{"formula": "P-3m1 Ti2O(0001) on F-43m CdSe(111)A", "xc": "r²SCAN+rVV10 with HSE06 band edges", "remark": "this method failed a lab check: a barrier's change between two metals on one substrate", "electron barrier [eV]": -0.48, "hole barrier [eV]": 1.87}
{"formula": "Sr5Si3 on Si(110), with segregated Te", "xc": "r²SCAN with HSE06 band edges", "remark": "this method failed its lab check", "electron barrier [eV]": 0.60, "hole barrier [eV]": 0.52}
{"formula": "dimolybdenum nitride deposited on O-terminated diamond(001)", "xc": "r²SCAN with HSE06 band edges", "remark": "this method failed its lab check", "electron barrier [eV]": 3.59, "hole barrier [eV]": 1.71}
{"formula": "ruthenium(11-20)/single-layer germanium selenide junction", "xc": "r²SCAN+rVV10 with HSE06 band edges", "remark": "the sheet didn't stay whole; this method failed a lab check: a barrier's change between two contacts, against spectra", "electron barrier [eV]": 0.873, "hole barrier [eV]": 0.997}
{"formula": "P63/mmc Be(0001) on Pnma CaSnO3(001)", "xc": "r²SCAN+rVV10 with HSE06 band edges", "remark": "this method failed a lab check: a barrier's change between two metals on one substrate", "electron barrier [eV]": 0.16, "hole barrier [eV]": 4.05}
{"formula": "tetragonal Y2BiO2(103) deposited on rhombohedral LaCuO2(01-12)", "xc": "r²SCAN+rVV10 with HSE06 band edges", "remark": "this method failed a lab check: a barrier's change between two metals on one substrate", "electron barrier [eV]": 2.01, "hole barrier [eV]": 1.81}
{"formula": "cubic MgPd(100) deposited on trigonal BaMg2Bi2(10-11)", "xc": "r²SCAN+rVV10 with HSE06 band edges", "remark": "this method failed a lab check: a barrier's change between two metals on one substrate", "electron barrier [eV]": 0.41}
{"formula": "ScPd on AlGaAs2(001)", "xc": "r²SCAN with HSE06 band edges", "remark": "this method failed its lab check", "electron barrier [eV]": 0.66, "hole barrier [eV]": 1.07}